Formula & Case & Theory & Remark & in-plane ⟨Y$_{2D}$⟩ [N/m] \\
\hline
MoSSe & 2D sheet & DFT (PBE) & - & 115.3 \\
SnO & 2D sheet & DFT-LDA & doubtful: it relaxed to a cell whose proportions differ from the given one's by over 8% & 27.45 \\
Ge & sheet & DFT (PBEsol) & - & 52.83 \\
As & 2D sheet & r2SCAN meta-GGA & - & 40.68 \\